Computed values

[PBE] Mo₄SSeTe₆, neutral Te vacancy defect (VTe) (site 3 of 6) in a sheet, pure-element reservoirs, 24-atom supercell (remark: doubtful: it includes the strain energy of another functional's geometry): energy of formation = 1.31 eV
[r2SCAN] Ta2CN (P3m1), O substituting for N, under -3% of biaxial strain in the (0001) plane, 25% O: electronic DOS in a window of about ±0.4 eV centered on the Fermi energy = 0.422 states/eV per atom